Simulation summary

orthorhombic LaYIn₂S₆ in Pmn2₁, no. 31; Hartree-Fock (remark: doubtful: it includes the strain energy of another functional's geometry); E_mix (ref. YInS₃ and LaInS₃, both Pnma): 4.164 meV/atom